Simulation summary

* Zn diffusion along the coincidence interface of Ru(0001) with Si-terminated 3C-SiC(111), matched at 4:3 surface cells, rotated by 30°, SiC strained by 1.4% and 1.4%: DFT (r2SCAN) (remark: this method missed its lab check; an idealized interface) Zn_Ru–V_Ru pair migration barrier along [2-1-10] 1.80 eV, Zn_Ru–V_Ru pair migration barrier along [01-10] 1.80 eV, Em of the Zn interstitial/interstitialcy along [2-1-10] 1.03 eV, Em of the Zn interstitial/interstitialcy along [01-10] 1.03 eV